Simulation summary

| Formula | Space group | System | Functional | Remark | Result |
|---|---|---|---|---|---|
| amorphous Ga2O3 | - | O atom (neighbours Ga at 1.81 Å (which has 4 O), Ga at 1.85 Å (5 O), Ga at 1.96 Å (3 O); 2.5 Å from the defect) at an O vacancy (charge 0; the missing O was bonded to 2 Ga; nearest metals Ga at 1.4 Å, Ga at 1.6 Å, Ga at 2.7 Å, Ga at 3.6 Å and Ga at 3.6 Å) | r2SCAN with a full core hole | such values missed their lab check; a learned potential made the glass | O K-edge XANES onset shift (same atom, with defect minus without) -0.11 eV; centre-of-gravity shift of the O K-edge absorption spectrum with respect to the same atom in the defect-free cell -0.04 eV |
| the reaction SiHCl3* → SiCl3* + H* on Si-terminated TaSi2(10-12) precovered with 7.9 Cl per nm² | - | 1.53 nm² cell | r2SCAN+rVV10//rev-vdW-DF2 | the same calculation in rev-vdW-DF2 missed its lab check on clean surfaces' barriers; the surface itself rearranges; counts from the reactant's rearranged layer; the top may be too high, as its layer is in a higher form than the reactant's; may include a further rebuilding of the surface | transition-state energy relative to the gas-phase reactant 1.49 eV |
| bare Ag(111) | - | ordered monolayer of the phosphonic acid C8H19O3P (R-PO(OH)2 → RPO3* + H2, R = octyl), 4.63 molecules per nm², 1 per cell | r2SCAN+rVV10 on rev-vdW-DF2 geometries | not checked against measurements | average reaction energy per adsorbate (uncoated surface and gas as reference, negative = favourable) -0.55 eV; work function Φ of the uncoated substrate 4.53 eV |
| bilayer of α-In2Se3-type Al2Te3 (fourfold side down) with its upper layer shifted 1/6 of the cell's long diagonal from AbBcA AcCbA stacking | - | sites lettered from the bottom, anions in capitals, AbBcA BaAcB is at 1/3 | r2SCAN+rVV10 | not checked against measurements; rough, as the gap is nearly or fully closed | energy relative to the AbBcA BaAcB stacking 48.84 meV per unit cell; vertical separation between the closest atomic planes of neighboring layers 3.905 Å; potential step (top vacuum minus bottom vacuum) -2511.9 mV |
| one adsorbed gold atom at a step with a triangular microfacet (B type) on the (0001) surface of magnesium | - | - | transition-state theory on r2SCAN+rVV10 | this method missed its lab check on barriers; the adatom is metastable, as it's lower once it enters or rearranges the surface; only a scale, as the barrier is under 3 kT | terrace hopping rate per path at 25 °C 2.3e+11 s⁻¹; terrace hopping rate per path at 100 °C 3.3e+11 s⁻¹; terrace hopping rate per path at 250 °C 5.1e+11 s⁻¹; terrace hopping rate per path at 400 °C 6.4e+11 s⁻¹ |
| wurtzite zinc monoxide | P63mc | Sn–Mg complex (SnZn–MgZn), charge +1, spin 1/2, about Cs symmetry, nucleus: O with 1 Sn at 2.02 Å and 3 Zn at 2.04 to 2.05 Å, 2.02 Å from the atom with the most spin, mean of 2 alike | hybrid DFT (HSE06) | probably depends on the cell's size | oxygen-17 hyperfine interaction tensor eigenvalue closest to zero -129 MHz; intermediate-magnitude principal value of the ¹⁷O hyperfine tensor -130 MHz; ¹⁷O HFC principal value A_ii (greatest in magnitude) -162 MHz; core correction A_1c to the ¹⁷O Fermi-contact hyperfine coupling 5.20 MHz |
| alpha-Al2O3 | R-3c | interstitial Ti | r2SCAN with HSE06 band edges | a lower state may be missing; less sure for a partly filled d or f shell; a charge may not be stable; the host's gap may be too narrow | E(-2/0) - E_VBM 7.93 eV; E_CBM - E(-2/0) 0.18 eV |
| Ni atom inserted into amorphous Al3O3N | - | q = 0, average of the lowest-energy sites of the cells | DD-PBE0 on r2SCAN geometries | not checked against measurements; a learned potential made the glass | solution energy referenced to the isolated Ni atom -1.35 eV |